Computed values

Formula, Symmetry, Method, Result
Ba3Sr2Sb3, P63/mcm, r2SCAN+rVV10, effective mass of holes in the a–b plane 1.5 m0; hole eff. mass (c direction) 3.7 m0
LaPd4Cu, P-6m2, r²SCAN, absorptive part of the interband relative permittivity at 3 eV 13; absorptive part of the interband relative permittivity at 5 eV 6.8
Ca3MgZn3, #11, r²SCAN, unscreened plasma energy of the conduction electrons 3.55 eV; lowest of the three principal unscreened plasma energies 2.96 eV; first (lowest) plasmon energy 10.33 eV; localised surface plasmon Q factor (−ε_1/ε_2) for 633 nm light 1.4; solar absorptivity of the opaque material 26 %; visible light transmission (VLT) through a 10 nm film 44 %
Cs2SrPbCl6, #225, r2SCAN+rVV10, convex hull distance ΔE_hull 39 meV/atom; energy of cohesion 3.68 eV atom⁻¹; mass density 3.59 g/cc; E_form (SOC) -2.204 eV atom⁻¹
TiFeNi6, #123, r²SCAN, V_zz(Ti) -1.11 ×10²¹ V/m²; η_Q(Ti) 0.00; Ti quadrupolar coupling magnitude 6.61 MHz; maximum titanium nuclear quadrupole resonance (NQR) frequency 1.42 MHz; V_zz(Fe) 0.95 ×10²¹ V/m²; η_Q(Fe) 0.00
NaCe3S6, #36, HSE06, theoretical E_g (direct) 0.57 eV
La6BiTe5, #12, r2SCAN+rVV10, cell volume per atom 34 Å³ per atom
Mn6OF11, #38, HSE06, theoretical energy gap for one spin direction 4.89 eV
Mg3Pd12Zn, P4/mmm, r²SCAN, ρλ product along the least favorable axis 9.75 ×10⁻¹⁶ Ω m²
Ca3RhO6, #148, r²SCAN, average Bader volume per Ca atom 12.0 Å3; average Bader volume per Rh atom 9.7 Å3; average Bader volume per O atom 15.2 Å3
BaSiP2, #122, r2SCAN+rVV10, electron effective mass in the ab plane 0.40 m0; electron effective mass along [001] 0.71 m0
C4H8Li2N8O10, #2, r2SCAN+rVV10, V_zz(Li) 0.11 ×10²¹ V/m²; η_Q(Li) 0.91; Li quadrupolar coupling magnitude 0.106 MHz; maximum lithium nuclear quadrupole resonance (NQR) frequency 0.060 MHz